Compound & Case & Theory & Remark & O 1s XPS binding energy shift (initial-state approximation) referenced to the mean of all O sites in the defect-free film [eV] & Defect-induced initial-state shift in the O 1s binding energy of the same atom [eV] \\
\hline
InGaZnO$_4$ (amorphous) & O atom (bonded to 1 In, 1 Ga and 1 Zn; 3.66 Å from the defect) at interstitial H (charge +1; as a hydroxyl; nearest metals Zn at 2.5 Å, In at 2.6 Å, Ga at 3.0 Å, In at 3.0 Å and In at 3.2 Å) & DFT (r2SCAN) & not checked against measurements; a learned potential made the glass; includes a lasting rearrangement of the glass; without the cell's charged background, about 0.2 eV higher per unit of positive charge; with the core hole its sign may differ & -0.22 & 0.45 \\